First-principles data

## tetragonal WSi₂ (I4/mmm), Si_W-V_W pair
RPBE results
remark: not checked against measurements; may not be converged with the cell's size
binding energy of the complex (W vacancy and Si on W's site, > 0 is attractive): 0.36 eV